{"compound": "monoclinic La3Cu4Ag2", "space_group": "C2/m", "method": "r2SCAN meta-GGA", "plasma energy [eV]": 4.56, "square root of the mean-square Fermi velocity [×10⁵ m/s]": 5.42, "product of resistivity and mean free path [×10⁻¹⁶ Ω m²]": 13.4, "lowest free-carrier plasma energy [eV]": 3.73, "largest principal plasma frequency [eV]": 4.99, "ρλ product along the best axis [×10⁻¹⁶ Ω m²]": 11.2}
{"compound": "orthorhombic Hf4Ni3Pt", "space_group": "Pmm2", "method": "r2SCAN meta-GGA", "plasma energy [eV]": 3.61, "square root of the mean-square Fermi velocity [×10⁵ m/s]": 3.92, "product of resistivity and mean free path [×10⁻¹⁶ Ω m²]": 15.9, "lowest free-carrier plasma energy [eV]": 3.15, "largest principal plasma frequency [eV]": 4.19, "ρλ product along the best axis [×10⁻¹⁶ Ω m²]": 12.1}
{"compound": "YbNiAl", "space_group": "P-62m", "method": "r2SCAN meta-GGA", "plasma energy [eV]": 3.08, "square root of the mean-square Fermi velocity [×10⁵ m/s]": 2.32, "product of resistivity and mean free path [×10⁻¹⁶ Ω m²]": 14.7, "lowest free-carrier plasma energy [eV]": 2.59, "largest principal plasma frequency [eV]": 3.86, "ρλ product along the best axis [×10⁻¹⁶ Ω m²]": 9.20}
{"compound": "monoclinic Sc2TiTaN4", "space_group": "P2/m", "method": "r2SCAN meta-GGA", "plasma energy [eV]": 5.97, "square root of the mean-square Fermi velocity [×10⁵ m/s]": 6.48, "product of resistivity and mean free path [×10⁻¹⁶ Ω m²]": 9.50, "lowest free-carrier plasma energy [eV]": 5.21, "largest principal plasma frequency [eV]": 6.32, "ρλ product along the best axis [×10⁻¹⁶ Ω m²]": 8.63}
{"compound": "SrMgRuGa2", "space_group": "P4/mmm", "method": "r2SCAN meta-GGA", "plasma energy [eV]": 3.07, "square root of the mean-square Fermi velocity [×10⁵ m/s]": 5.62, "product of resistivity and mean free path [×10⁻¹⁶ Ω m²]": 32.8, "lowest free-carrier plasma energy [eV]": 3.02, "largest principal plasma frequency [eV]": 3.09, "ρλ product along the best axis [×10⁻¹⁶ Ω m²]": 31.6}
{"compound": "monoclinic SrAu2BiSb", "space_group": "P21/m", "method": "r2SCAN+rVV10", "plasma energy [eV]": 3.92, "square root of the mean-square Fermi velocity [×10⁵ m/s]": 8.49, "product of resistivity and mean free path [×10⁻¹⁶ Ω m²]": 28.6, "lowest free-carrier plasma energy [eV]": 1.90, "largest principal plasma frequency [eV]": 4.68, "ρλ product along the best axis [×10⁻¹⁶ Ω m²]": 19.7}
{"compound": "hexagonal Zr3Cu4P2", "space_group": "P-62m", "method": "r2SCAN meta-GGA", "plasma energy [eV]": 2.91, "square root of the mean-square Fermi velocity [×10⁵ m/s]": 3.65, "product of resistivity and mean free path [×10⁻¹⁶ Ω m²]": 22.2, "lowest free-carrier plasma energy [eV]": 2.22, "largest principal plasma frequency [eV]": 3.94, "ρλ product along the best axis [×10⁻¹⁶ Ω m²]": 11.8}
{"compound": "hexagonal LaRhCu", "space_group": "P-6m2", "method": "r2SCAN meta-GGA", "plasma energy [eV]": 3.73, "square root of the mean-square Fermi velocity [×10⁵ m/s]": 4.49, "product of resistivity and mean free path [×10⁻¹⁶ Ω m²]": 16.3, "lowest free-carrier plasma energy [eV]": 3.14, "largest principal plasma frequency [eV]": 3.99, "ρλ product along the best axis [×10⁻¹⁶ Ω m²]": 13.6}
{"compound": "tetragonal ScAg4Zn5", "space_group": "P4/mmm", "method": "r2SCAN meta-GGA", "plasma energy [eV]": 6.35, "square root of the mean-square Fermi velocity [×10⁵ m/s]": 7.92, "product of resistivity and mean free path [×10⁻¹⁶ Ω m²]": 10.7, "lowest free-carrier plasma energy [eV]": 5.72, "largest principal plasma frequency [eV]": 6.64, "ρλ product along the best axis [×10⁻¹⁶ Ω m²]": 9.66}
{"compound": "rhombohedral CaZr3Rh4", "space_group": "R-3m", "method": "r2SCAN meta-GGA", "plasma energy [eV]": 4.45, "square root of the mean-square Fermi velocity [×10⁵ m/s]": 4.72, "product of resistivity and mean free path [×10⁻¹⁶ Ω m²]": 12.2, "lowest free-carrier plasma energy [eV]": 4.05, "largest principal plasma frequency [eV]": 4.64, "ρλ product along the best axis [×10⁻¹⁶ Ω m²]": 11.4}
{"compound": "Pd3In2Se2", "space_group": "R-3m", "method": "r2SCAN meta-GGA", "plasma energy [eV]": 2.89, "square root of the mean-square Fermi velocity [×10⁵ m/s]": 3.80, "product of resistivity and mean free path [×10⁻¹⁶ Ω m²]": 26.5, "lowest free-carrier plasma energy [eV]": 2.74, "largest principal plasma frequency [eV]": 2.96, "ρλ product along the best axis [×10⁻¹⁶ Ω m²]": 26.0}
{"compound": "cubic LaYInAl", "space_group": "F-43m", "method": "r2SCAN meta-GGA", "plasma energy [eV]": 3.66, "square root of the mean-square Fermi velocity [×10⁵ m/s]": 5.88, "product of resistivity and mean free path [×10⁻¹⁶ Ω m²]": 24.0}
{"compound": "VPd6Pt2", "space_group": "Fmmm", "method": "r2SCAN meta-GGA", "plasma energy [eV]": 4.62, "square root of the mean-square Fermi velocity [×10⁵ m/s]": 3.51, "product of resistivity and mean free path [×10⁻¹⁶ Ω m²]": 9.53, "lowest free-carrier plasma energy [eV]": 4.46, "largest principal plasma frequency [eV]": 4.91, "ρλ product along the best axis [×10⁻¹⁶ Ω m²]": 8.51}
{"compound": "orthorhombic Ho4Zn5Ge6", "space_group": "Cmc21", "method": "r2SCAN meta-GGA", "plasma energy [eV]": 1.34, "square root of the mean-square Fermi velocity [×10⁵ m/s]": 4.21, "product of resistivity and mean free path [×10⁻¹⁶ Ω m²]": 125, "lowest free-carrier plasma energy [eV]": 1.00, "largest principal plasma frequency [eV]": 1.54, "ρλ product along the best axis [×10⁻¹⁶ Ω m²]": 98.6}
{"compound": "Er2Ti3Si4", "space_group": "P41212", "method": "r2SCAN meta-GGA", "plasma energy [eV]": 1.72, "square root of the mean-square Fermi velocity [×10⁵ m/s]": 1.82, "product of resistivity and mean free path [×10⁻¹⁶ Ω m²]": 32.4, "lowest free-carrier plasma energy [eV]": 1.30, "largest principal plasma frequency [eV]": 1.90, "ρλ product along the best axis [×10⁻¹⁶ Ω m²]": 27.2}
{"compound": "monoclinic LiSnN", "space_group": "C2/m", "method": "r2SCAN+rVV10", "plasma energy [eV]": 0.67, "square root of the mean-square Fermi velocity [×10⁵ m/s]": 2.63, "product of resistivity and mean free path [×10⁻¹⁶ Ω m²]": 356, "lowest free-carrier plasma energy [eV]": 0.48, "largest principal plasma frequency [eV]": 0.94, "ρλ product along the best axis [×10⁻¹⁶ Ω m²]": 186}
{"compound": "orthorhombic Rb3Li2F6", "space_group": "Fmmm", "method": "r2SCAN meta-GGA", "plasma energy [eV]": 1.45, "square root of the mean-square Fermi velocity [×10⁵ m/s]": 1.85, "product of resistivity and mean free path [×10⁻¹⁶ Ω m²]": 49.1, "lowest free-carrier plasma energy [eV]": 0.05, "largest principal plasma frequency [eV]": 2.49, "ρλ product along the best axis [×10⁻¹⁶ Ω m²]": 17.0}
{"compound": "orthorhombic VNiP2", "space_group": "Pnma", "method": "r2SCAN meta-GGA", "plasma energy [eV]": 2.86, "square root of the mean-square Fermi velocity [×10⁵ m/s]": 3.48, "product of resistivity and mean free path [×10⁻¹⁶ Ω m²]": 22.6, "lowest free-carrier plasma energy [eV]": 2.38, "largest principal plasma frequency [eV]": 3.21, "ρλ product along the best axis [×10⁻¹⁶ Ω m²]": 18.6}
{"compound": "triclinic Mn2H2I7", "space_group": "P1", "method": "r2SCAN+U+rVV10", "plasma energy [eV]": 0.50, "square root of the mean-square Fermi velocity [×10⁵ m/s]": 1.44, "product of resistivity and mean free path [×10⁻¹⁶ Ω m²]": 309, "lowest free-carrier plasma energy [eV]": 0.18, "largest principal plasma frequency [eV]": 0.62, "ρλ product along the best axis [×10⁻¹⁶ Ω m²]": 201}
{"compound": "orthorhombic SmPd2Ga", "space_group": "Pnma", "method": "r2SCAN meta-GGA", "plasma energy [eV]": 3.29, "square root of the mean-square Fermi velocity [×10⁵ m/s]": 4.04, "product of resistivity and mean free path [×10⁻¹⁶ Ω m²]": 19.6, "lowest free-carrier plasma energy [eV]": 2.92, "largest principal plasma frequency [eV]": 3.87, "ρλ product along the best axis [×10⁻¹⁶ Ω m²]": 14.6}
{"compound": "orthorhombic Ba3Pd4Bi4", "space_group": "Pmmm", "method": "r2SCAN+rVV10", "plasma energy [eV]": 3.20, "square root of the mean-square Fermi velocity [×10⁵ m/s]": 6.13, "product of resistivity and mean free path [×10⁻¹⁶ Ω m²]": 30.9, "lowest free-carrier plasma energy [eV]": 2.91, "largest principal plasma frequency [eV]": 3.47, "ρλ product along the best axis [×10⁻¹⁶ Ω m²]": 29.7}
{"compound": "Ti2Zn2Ga", "space_group": "Cmmm", "method": "r2SCAN meta-GGA", "plasma energy [eV]": 4.50, "square root of the mean-square Fermi velocity [×10⁵ m/s]": 4.28, "product of resistivity and mean free path [×10⁻¹⁶ Ω m²]": 10.9, "lowest free-carrier plasma energy [eV]": 3.82, "largest principal plasma frequency [eV]": 5.12, "ρλ product along the best axis [×10⁻¹⁶ Ω m²]": 8.29}
{"compound": "monoclinic Th4SiPTe2", "space_group": "P2/m", "method": "r2SCAN+rVV10", "plasma energy [eV]": 3.21, "square root of the mean-square Fermi velocity [×10⁵ m/s]": 4.02, "product of resistivity and mean free path [×10⁻¹⁶ Ω m²]": 20.8, "lowest free-carrier plasma energy [eV]": 2.04, "largest principal plasma frequency [eV]": 3.78, "ρλ product along the best axis [×10⁻¹⁶ Ω m²]": 15.5}
{"compound": "hexagonal cobalt monogermanide (CoGe)", "space_group": "P63/mmc", "method": "r2SCAN meta-GGA", "plasma energy [eV]": 5.74, "square root of the mean-square Fermi velocity [×10⁵ m/s]": 5.60, "product of resistivity and mean free path [×10⁻¹⁶ Ω m²]": 8.68, "lowest free-carrier plasma energy [eV]": 4.46, "largest principal plasma frequency [eV]": 6.29, "ρλ product along the best axis [×10⁻¹⁶ Ω m²]": 7.40}